{"compound": "amorphous InGaZnO4 network", "system": "reaction In-O + H2O → In-OH + H-O of one molecule with one In-O bond, one 2.12 Å bond, chosen for its low-lying saddle point, between the attacked In (bonded to 6 O) and the leaving O (bonded to 1 Zn and 2 In, at 116° and 138° to the bond)", "method": "transition-state theory on r2SCAN+rVV10", "remark": "not checked against measurements; a learned potential made the glass; other bonds change too; the search is unsure in glasses with a metal; includes the molecule's move from another atom, where it may react more easily; the attacked bond doesn't fully break; no tunnelling or back reaction", "log10(k/s⁻¹) at 400 °C, with the molecule already next to the bond": 12.6, "log10(k/s⁻¹) at 900 °C, with the molecule already next to the bond": 12.8}